First-principles data

yttrium monosilicide (Cmcm, orthorhombic), C in an interstitial position paired with a missing Y atom, in a hole beside the vacant site
functional: r²SCAN
remark: not checked against measurements; probably only metastable against splitting into two defects
formation energy relative to the most stable C site in the extreme Y-rich limit, where a native defect has zero formation energy: 5.46 eV
formation energy relative to the most stable C site in the extreme Si-rich limit, where a native defect has zero formation energy: 1.10 eV
defect formation energy relative to the lowest-energy C site, with chemical potentials halfway between their extremes: 2.85 eV